Within DFT (r2SCAN), GdNiAl₂ [Cmcm, No. 63] is found to have a bulk modulus of 92 GPa. MgAl₁₀O₁₆ [R3m, No. 160] was studied in DFT (r2SCAN), where its bulk modulus equals 208 GPa. Hg2ZnS3 [Cc] was studied in r2SCAN+rVV10, where its bulk modulus equals 68 GPa. Within r2SCAN+rVV10, SrO₃ [Aea2, No. 41] is found to have a bulk modulus of 69 GPa.